First-principles data

Within HSE06, K$_{3}$Ag$_{5}$F$_{8}$ [Amm2, orthorhombic] (remark: doubtful: the cell and its end members may not have kept one structure) is found to have an E$_{mix}$ (ref. AgF and KF, both P63/mmc) of 20.31 meV atom⁻¹.